First-principles data

r2SCAN+SOC gives molybdenum dibromide dioxide (Cc) (remark: The undoped crystal's own electrons and holes change the coefficient by 10 μV/K or more up to 10¹⁸ per cm³ at 900 K, and the second set's often at heavier doping and lower temperature too. Those values hang on the gap, and on giving electrons and holes the same relaxation time. r2SCAN usually makes a gap too narrow. HSE06 gives these bands a gap of 1.98 eV) an intrinsic electron or hole concentration at 900 K of 7.2e+16 per cm³. HSE06+SOC gives LaMgGa (P-62m) an intrinsic electron or hole concentration at 300 K of 1.1e+20 per cm³, an intrinsic electron or hole concentration at 600 K of 1.7e+20 per cm³ and an intrinsic electron or hole concentration at 900 K of 2.9e+20 per cm³. r2SCAN+SOC gives β-copper iodide (P6_3mc) an intrinsic electron or hole concentration at 900 K of 1.1e+15 per cm³. r2SCAN+SOC gives L12 ZrPt3 (Pm-3m) (remark: The undoped crystal's own electrons and holes change the coefficient by 10 μV/K or more up to 10²⁰ per cm³ at 300 K, up to 10²⁰ at 600 K and up to 10²⁰ at 900 K, and the second set's often at heavier doping and lower temperature too. Those values, of which some even have their sign reversed, hang on the overlap, and on giving electrons and holes the same relaxation time. HSE06 gives these bands no gap) an intrinsic electron or hole concentration at 300 K of 5.4e+20 per cm³, an intrinsic electron or hole concentration at 600 K of 5.7e+20 per cm³ and an intrinsic electron or hole concentration at 900 K of 6.1e+20 per cm³. HSE06+SOC predicts that SrIn2 (P63/mmc) has an intrinsic electron or hole concentration at 300 K of 2e+20 per cm³, an intrinsic electron or hole concentration at 600 K of 2.2e+20 per cm³ and an intrinsic electron or hole concentration at 900 K of 2.6e+20 per cm³. HSE06+SOC gives Cd5ZnO6 (C2/m) an intrinsic electron or hole concentration at 600 K of 3.7e+15 per cm³ and an intrinsic electron or hole concentration at 900 K of 1.9e+17 per cm³. r2SCAN+SOC gives CaZrN2 (R-3m) (remark: The undoped crystal's own electrons and holes change the coefficient by 10 μV/K or more up to 10¹⁸ per cm³ at 900 K, and the second set's often at heavier doping and lower temperature too. Those values hang on the gap, and on giving electrons and holes the same relaxation time. r2SCAN usually makes a gap too narrow. HSE06 gives these bands a gap of 1.38 eV) an intrinsic electron or hole concentration at 600 K of 2.1e+16 per cm³ and an intrinsic electron or hole concentration at 900 K of 5.9e+17 per cm³. r2SCAN+SOC predicts that HoH3 (P-3c1) (remark: The undoped crystal's own electrons and holes change the coefficient by 10 μV/K or more up to 10¹⁹ per cm³ at 300 K, up to 10¹⁹ at 600 K and up to 10²⁰ at 900 K, and the second set's often at heavier doping and lower temperature too. Those values hang on the gap, and on giving electrons and holes the same relaxation time. r2SCAN usually makes a gap too narrow. In the DFT code and without spin-orbit coupling, HSE06 gives these bands a gap of 0.18 eV) has an intrinsic electron or hole concentration at 300 K of 1.1e+19 per cm³, an intrinsic electron or hole concentration at 600 K of 2.3e+19 per cm³ and an intrinsic electron or hole concentration at 900 K of 3.7e+19 per cm³. r2SCAN+SOC predicts that hexagonal copper monosulfide (remark: The undoped crystal's own electrons and holes change the coefficient by 10 μV/K or more up to 10²¹ per cm³ at 300 K, up to 10²¹ at 600 K and up to 10²¹ at 900 K, and the second set's often at heavier doping and lower temperature too. Those values hang on the overlap, and on giving electrons and holes the same relaxation time. r2SCAN can close a real gap. HSE06 gives these bands no gap) has an intrinsic electron or hole concentration at 300 K of 7e+21 per cm³, an intrinsic electron or hole concentration at 600 K of 7e+21 per cm³ and an intrinsic electron or hole concentration at 900 K of 7e+21 per cm³. r2SCAN+SOC gives Ca3AsP (P2_1/c) (remark: The undoped crystal's own electrons and holes change the coefficient by 10 μV/K or more up to 10¹⁸ per cm³ at 900 K, and the second set's often at heavier doping and lower temperature too. Those values hang on the gap, and on giving electrons and holes the same relaxation time. r2SCAN usually makes a gap too narrow. HSE06 gives these bands a gap of 1.48 eV) an intrinsic electron or hole concentration at 600 K of 8.2e+14 per cm³ and an intrinsic electron or hole concentration at 900 K of 1.3e+17 per cm³. r2SCAN+SOC predicts that Pt3Ge (I4/mcm) (remark: The undoped crystal's own electrons and holes change the coefficient by 10 μV/K or more up to 10²¹ per cm³ at 300 K, up to 10²¹ at 600 K and up to 10²¹ at 900 K, and the second set's often at heavier doping and lower temperature too. Those values hang on the overlap, and on giving electrons and holes the same relaxation time. HSE06 gives these bands no gap) has an intrinsic electron or hole concentration at 300 K of 2.8e+20 per cm³, an intrinsic electron or hole concentration at 600 K of 4.5e+20 per cm³ and an intrinsic electron or hole concentration at 900 K of 7e+20 per cm³. HSE06+SOC predicts that Bi2OSe2 (P4/nmm) has an intrinsic electron or hole concentration at 300 K of 2.8e+15 per cm³, an intrinsic electron or hole concentration at 600 K of 6.4e+17 per cm³ and an intrinsic electron or hole concentration at 900 K of 4.9e+18 per cm³. HSE06+SOC predicts that hexagonal barium zirconium selenide (P6_3/mmc) has an intrinsic electron or hole concentration at 300 K of 2.5e+18 per cm³, an intrinsic electron or hole concentration at 600 K of 1.3e+19 per cm³ and an intrinsic electron or hole concentration at 900 K of 3.5e+19 per cm³. r2SCAN+SOC predicts that PbTi2O6 (C2/m) (remark: The undoped crystal's own electrons and holes change the coefficient by 10 μV/K or more up to 10¹⁸ per cm³ at 900 K, and the second set's often at heavier doping and lower temperature too. Those values hang on the gap, and on giving electrons and holes the same relaxation time. r2SCAN usually makes a gap too narrow. HSE06 gives these bands a gap of 2.24 eV) has an intrinsic electron or hole concentration at 900 K of 5.2e+16 per cm³. HSE06+SOC gives platinum diselenide (R-3m) an intrinsic electron or hole concentration at 600 K of 1.1e+17 per cm³ and an intrinsic electron or hole concentration at 900 K of 2.2e+18 per cm³. r2SCAN+SOC predicts that CdZn4Se5 (I-4m2) has an intrinsic electron or hole concentration at 900 K of 2.4e+15 per cm³. HSE06+SOC predicts that chalcopyrite-ordered In0.5Ga0.5As has an intrinsic electron or hole concentration at 600 K of 2.3e+15 per cm³ and an intrinsic electron or hole concentration at 900 K of 6.6e+16 per cm³. r2SCAN+SOC gives Al2Se5 (C2/m) an intrinsic electron or hole concentration at 900 K of 9.5e+15 per cm³. r2SCAN+SOC gives Sr3In2P4 (Pnnm) (remark: The undoped crystal's own electrons and holes change the coefficient by 10 μV/K or more up to 10¹⁸ per cm³ at 900 K, and the second set's often at heavier doping and lower temperature too. Those values hang on the gap, and on giving electrons and holes the same relaxation time. r2SCAN usually makes a gap too narrow. HSE06 gives these bands a gap of 1.33 eV) an intrinsic electron or hole concentration at 600 K of 1.6e+15 per cm³ and an intrinsic electron or hole concentration at 900 K of 1.1e+17 per cm³. r2SCAN+SOC gives Ba2MgP2 (Cmc2_1) an intrinsic electron or hole concentration at 600 K of 3.4e+14 per cm³ and an intrinsic electron or hole concentration at 900 K of 4.2e+16 per cm³. r2SCAN+SOC gives Bi2Cu2O2TeSe (P4mm) (remark: The undoped crystal's own electrons and holes change the coefficient by 10 μV/K or more up to 10²⁰ per cm³ at 300 K, up to 10²⁰ at 600 K and up to 10²¹ at 900 K, and the second set's often at heavier doping and lower temperature too. Those values, of which some even have their sign reversed, hang on the gap, and on giving electrons and holes the same relaxation time. r2SCAN usually makes a gap too narrow. HSE06 gives these bands a gap of 0.25 eV) an intrinsic electron or hole concentration at 300 K of 1.7e+19 per cm³, an intrinsic electron or hole concentration at 600 K of 6.1e+19 per cm³ and an intrinsic electron or hole concentration at 900 K of 1.3e+20 per cm³. r2SCAN+SOC gives SrSiP2 (I-42d) an intrinsic electron or hole concentration at 900 K of 6.6e+15 per cm³. r2SCAN+SOC predicts that Ba2Zn2O2TeSe (P3m1) has an intrinsic electron or hole concentration at 600 K of 1.9e+14 per cm³ and an intrinsic electron or hole concentration at 900 K of 1.7e+16 per cm³. r2SCAN+SOC gives TeSe2 (R-3m) (remark: The undoped crystal's own electrons and holes change the coefficient by 10 μV/K or more up to 10¹⁹ per cm³ at 300 K, up to 10²⁰ at 600 K and up to 10²⁰ at 900 K, and the second set's often at heavier doping and lower temperature too. Those values, of which some even have their sign reversed, hang on the gap, and on giving electrons and holes the same relaxation time. r2SCAN usually makes a gap too narrow. HSE06 gives these bands a gap of 0.32 eV) an intrinsic electron or hole concentration at 300 K of 5.3e+17 per cm³, an intrinsic electron or hole concentration at 600 K of 6.7e+18 per cm³ and an intrinsic electron or hole concentration at 900 K of 2.3e+19 per cm³.